DFT results

Within HSE06, Cd2GeO8PbZn2 (Pmm2) (remark: doubtful: it includes the strain energy of another functional's geometry) is found to have a mixing energy relative to CdZnPbO4 and CdZnGeO4 in the Pmma structure of 19.24 meV atom⁻¹.